Simulation summary

AgAu₅Cu₆ (#65) was studied in r²SCAN, where its Ag-site Vzz equals 3.87 ×10²¹ V/m² and its ηQ(Ag) equals 0.19.
Within r²SCAN, B₅H₂KO₉ (#14) is found to have a K-site Vzz of -1.69 ×10²¹ V/m², a ηQ(K) of 0.99, a magnitude of the K quadrupole coupling constant of 2.47 MHz and a highest zero-field quadrupole resonance frequency of the K nuclei of 1.42 MHz.
Within r²SCAN, BaLa₂O₇W (#14) is found to have a Ba-site Vzz of 9.58 ×10²¹ V/m², a ηQ(Ba) of 0.76, a magnitude of the Ba quadrupole coupling constant of 54.7 MHz, a highest zero-field quadrupole resonance frequency of the Ba nuclei of 29.8 MHz, a W-site Vzz of -6.73 ×10²¹ V/m² and a ηQ(W) of 0.38.
Within r²SCAN, CuRhTi₂ (#123) is found to have a Cu-site Vzz of 3.53 ×10²¹ V/m², a ηQ(Cu) of 0.00, a magnitude of the Cu quadrupole coupling constant of 18.8 MHz and a highest zero-field quadrupole resonance frequency of the Cu nuclei of 9.40 MHz.
GeP₇ (#14) was studied in r²SCAN, where its Ge-site Vzz equals -10.4 ×10²¹ V/m², its ηQ(Ge) equals 0.36, its magnitude of the Ge quadrupole coupling constant equals 49.1 MHz and its highest zero-field quadrupole resonance frequency of the Ge nuclei equals 8.09 MHz.
CoMnMo (#74) was studied in r²SCAN, where its Mo-site Vzz equals -2.49 ×10²¹ V/m², its ηQ(Mo) equals 0.64, its magnitude of the Mo quadrupole coupling constant equals 1.32 MHz, its highest zero-field quadrupole resonance frequency of the Mo nuclei equals 0.371 MHz, its Mn-site Vzz equals 2.04 ×10²¹ V/m² and its ηQ(Mn) equals 0.38.
Within r²SCAN, B₄HfNi₂ (#71) is found to have a Hf-site Vzz of -12.5 ×10²¹ V/m², a ηQ(Hf) of 0.56, a magnitude of the Hf quadrupole coupling constant of 1021 MHz, a highest zero-field quadrupole resonance frequency of the Hf nuclei of 212 MHz, a Ni-site Vzz of 2.73 ×10²¹ V/m² and a ηQ(Ni) of 0.69.
C₁₆H₆CuN₈ (#2) was studied in r2SCAN+rVV10, where its Cu-site Vzz equals -3.41 ×10²¹ V/m², its ηQ(Cu) equals 0.75, its magnitude of the Cu quadrupole coupling constant equals 18.1 MHz and its highest zero-field quadrupole resonance frequency of the Cu nuclei equals 9.87 MHz.
Within r2SCAN+rVV10, CdS₄SnTl₂ (#121) is found to have a Tl-site Vzz of -5.75 ×10²¹ V/m², a ηQ(Tl) of 0.02, a Cd-site Vzz of -6.56 ×10²¹ V/m², a ηQ(Cd) of 0.00, a Sn-site Vzz of -3.62 ×10²¹ V/m² and a ηQ(Sn) of 0.00.
CeNaO₆Ti₂ (#31) was studied in r2SCAN+U, where its Na-site Vzz equals -0.61 ×10²¹ V/m², its ηQ(Na) equals 0.51, its magnitude of the Na quadrupole coupling constant equals 1.53 MHz, its highest zero-field quadrupole resonance frequency of the Na nuclei equals 0.800 MHz, its Ti-site Vzz equals -0.41 ×10²¹ V/m² and its ηQ(Ti) equals 0.72.
AgAsNa₂O₄ (#31) was studied in r²SCAN, where its Na-site Vzz equals 0.40 ×10²¹ V/m², its ηQ(Na) equals 0.96, its magnitude of the Na quadrupole coupling constant equals 0.997 MHz, its highest zero-field quadrupole resonance frequency of the Na nuclei equals 0.570 MHz, its Ag-site Vzz equals -4.82 ×10²¹ V/m² and its ηQ(Ag) equals 0.99.
Co₄Ga₃Sc (#123) was studied in r²SCAN, where its Sc-site Vzz equals -0.13 ×10²¹ V/m², its ηQ(Sc) equals 0.00, its magnitude of the Sc quadrupole coupling constant equals 0.703 MHz, its highest zero-field quadrupole resonance frequency of the Sc nuclei equals 0.151 MHz, its Co-site Vzz equals 0.73 ×10²¹ V/m² and its ηQ(Co) equals 0.95.
Within r²SCAN, Ti6SiBi2 (P-62m) is found to have a Si-site Vzz of -2.10 ×10²¹ V/m², a ηQ(Si) of 0.01, a Bi-site Vzz of 9.17 ×10²¹ V/m², a ηQ(Bi) of 0.01, a magnitude of the Bi quadrupole coupling constant of 93.6 MHz and a highest zero-field quadrupole resonance frequency of the Bi nuclei of 15.6 MHz.
Within r²SCAN, CuPt₄Zn₅ (#123) is found to have a Cu-site Vzz of 1.07 ×10²¹ V/m², a ηQ(Cu) of 0.00, a magnitude of the Cu quadrupole coupling constant of 5.70 MHz and a highest zero-field quadrupole resonance frequency of the Cu nuclei of 2.85 MHz.
Within r²SCAN, Rh₂Ta (#141) is found to have a Ta-site Vzz of 2.86 ×10²¹ V/m², a ηQ(Ta) of 0.96, a magnitude of the Ta quadrupole coupling constant of 219 MHz and a highest zero-field quadrupole resonance frequency of the Ta nuclei of 42.2 MHz.
Within r²SCAN, V4MoAl (P4/mmm) is found to have a Mo-site Vzz of -0.84 ×10²¹ V/m², a ηQ(Mo) of 0.00, a magnitude of the Mo quadrupole coupling constant of 0.448 MHz, a highest zero-field quadrupole resonance frequency of the Mo nuclei of 0.135 MHz, an Al-site Vzz of -1.28 ×10²¹ V/m² and a ηQ(Al) of 0.00.
Cd2(SO4)(OH)2 (C2/c) was studied in r²SCAN, where its S-site Vzz equals -0.91 ×10²¹ V/m², its ηQ(S) equals 0.71, its magnitude of the S quadrupole coupling constant equals 1.52 MHz and its highest zero-field quadrupole resonance frequency of the S nuclei equals 0.822 MHz.
Cu₈RhZn₆ (#148) was studied in r²SCAN, where its Rh-site Vzz equals -3.17 ×10²¹ V/m², its ηQ(Rh) equals 0.00, its Zn-site Vzz equals -5.22 ×10²¹ V/m², its ηQ(Zn) equals 0.73, its magnitude of the Zn quadrupole coupling constant equals 15.4 MHz and its highest zero-field quadrupole resonance frequency of the Zn nuclei equals 4.26 MHz.
AlK₂O₄Tl (#82) was studied in r²SCAN, where its O-site Vzz equals 8.47 ×10²¹ V/m², its ηQ(O) equals 0.19, its magnitude of the O quadrupole coupling constant equals 5.24 MHz and its highest zero-field quadrupole resonance frequency of the O nuclei equals 1.56 MHz.
KPtPaS3 (Cmcm) was studied in r²SCAN, where its K-site Vzz equals -0.76 ×10²¹ V/m², its ηQ(K) equals 0.52, its magnitude of the K quadrupole coupling constant equals 1.11 MHz and its highest zero-field quadrupole resonance frequency of the K nuclei equals 0.582 MHz.
Cu₃Ga₅La₂ (#115) was studied in r²SCAN, where its La-site Vzz equals -4.47 ×10²¹ V/m², its ηQ(La) equals 0.09, its magnitude of the La quadrupole coupling constant equals 22.3 MHz and its highest zero-field quadrupole resonance frequency of the La nuclei equals 4.77 MHz.
Au₈Ga₂Zn (#2) was studied in r²SCAN, where its Zn-site Vzz equals 5.61 ×10²¹ V/m², its ηQ(Zn) equals 0.35, its magnitude of the Zn quadrupole coupling constant equals 16.5 MHz, its highest zero-field quadrupole resonance frequency of the Zn nuclei equals 4.85 MHz, its Ga-site Vzz equals -2.70 ×10²¹ V/m² and its ηQ(Ga) equals 0.85.
Li2TlLaO4 (I-42m) was studied in r²SCAN, where its Li-site Vzz equals 0.38 ×10²¹ V/m², its ηQ(Li) equals 0.00, its magnitude of the Li quadrupole coupling constant equals 0.364 MHz, its highest zero-field quadrupole resonance frequency of the Li nuclei equals 0.182 MHz, its Tl-site Vzz equals 6.43 ×10²¹ V/m² and its ηQ(Tl) equals 0.00.
RbBa2AcF8 (I-4m2) was studied in r²SCAN, where its Rb-site Vzz equals -1.34 ×10²¹ V/m², its ηQ(Rb) equals 0.00, its magnitude of the Rb quadrupole coupling constant equals 4.32 MHz, its highest zero-field quadrupole resonance frequency of the Rb nuclei equals 2.16 MHz, its Ac-site Vzz equals 5.62 ×10²¹ V/m² and its ηQ(Ac) equals 0.00.